When the AsBiHg (11-20) surface (space group P3m1, No. 156) (thickness t = 10.2 Å) is calculated with PET-OMat-S (machine-learned potential), the surface formation energy is 0.22 J/m2.

When Zn6SeTe5 (space group Pm) is calculated with optPBE-vdW, the calculated widest gap in the density of states around E<sub>F</sub> is 0.903 eV and the calculated HOMO-LUMO gap is 0.903 eV.

When CoGaZr<sub>2</sub> (space group P2<sub>1</sub>/m, No. 11) is calculated with vdW-DF3-opt2, the average DOS within approximately ±0.2 eV of the Fermi level is 0.826 states/eV per atom.

When Ag4Al7 (space group C2/m) is calculated with PBEsol, the lowest Γ-point phonon frequency excluding acoustic modes (imaginary reported as negative) is 62.60 1/cm.

We ran PBEsol on Mo<sub>6</sub>Nb<sub>2</sub>W<sub>3</sub> (space group C2/m, No. 12) and found that its volume per atom is 15.7 Å^3/atom.

When Zr substituting for Cu in stannite Cu2HgSnSe4 (space group I-42m) (1 in 8) is calculated with rev-vdW-DF2, the calculated HOMO-LUMO gap is 0.000 eV.

We ran r²SCAN+SOC on the (11-20) surface of TaW2MoP4 (space group P-6m2) (4.8 Å film) (remark: doubtful: it includes the strain energy of another functional's geometry) and found that its surface formation energy is 2.27 J/m2.

We ran PBEsol on kapellasite (Cl<sub>2</sub>Cu<sub>3</sub>H<sub>6</sub>O<sub>6</sub>Zn) and found that its largest on-site spin moment is 0.632 Bohr magnetons.

When a thin (100)-oriented layer of BaFeMnP<sub>2</sub> (thickness t ≈ 8 Å) is calculated with HSE06, the calculated E<sub>gap</sub> is 0.00 eV.

We ran PBEsol on the InPt<sub>5</sub> (0 1 0) surface (space group Cmmm, No. 65) (thickness t = 11.9 Å) and found that its E<sub>vac</sub> − E<sub>F</sub> is 5.63 eV.

When the InPtY<sub>2</sub> (1 1 0) surface (space group P4/mmm, No. 123) (thickness t = 10.0 Å) is calculated with rMS-RPBEl, the average DOS within approximately ±0.2 eV of the Fermi level is 0.611 states/eV per atom.

We ran LAK on the AsPRh (1 1 0) surface (space group P2<sub>1</sub>/c, No. 14) (thickness t = 8.0 Å) (remark: doubtful: it includes the strain energy of another functional's geometry) and found that its surface formation energy is 1.20 J/m2.